First-principles data

With r2SCAN + spin-orbit coupling, we obtain for holes in K4BaU3O12 in Im-3m a S at carrier concentration 1e+18 cm⁻³ and T = 300 K of 581 μV/K, a S at carrier concentration 1e+19 cm⁻³ and T = 300 K of 384 μV/K, a S at carrier concentration 1e+20 cm⁻³ and T = 300 K of 195 μV/K and a S at carrier concentration 1e+21 cm⁻³ and T = 300 K of 61 μV/K.
With HSE06 + spin-orbit coupling, we obtain for electrons as charge carriers in Mo2La2O9 in P1 (remark: The electrons are so heavy that they may hop rather than move in bands, which the calculation assumes) a S at carrier concentration 1e+18 cm⁻³ and T = 300 K of -696 μV/K, a S at carrier concentration 1e+19 cm⁻³ and T = 300 K of -498 μV/K, a S at carrier concentration 1e+20 cm⁻³ and T = 300 K of -300 μV/K and a S at carrier concentration 1e+21 cm⁻³ and T = 300 K of -99 μV/K.
Calculations on Y2GeTe4 in C2/m (at 300 K) with r2SCAN+rVV10 yield a κ_lat (a axis) of 0.77 W m⁻¹ K⁻¹, a lattice thermal conductivity κ_l in the b direction of 0.99 W m⁻¹ K⁻¹ and a c-axis lattice thermal conductivity of 0.78 W m⁻¹ K⁻¹.
Calculations on Sn4AuK3 in Pmmn with r2SCAN yield a u_rms(Sn) along a at 298 K of 0.175 Å, an RMS atomic displacement (Sn, b axis, 298 K) of 0.165 Å and an rms displacement of Sn along c at 298 K of 0.129 Å.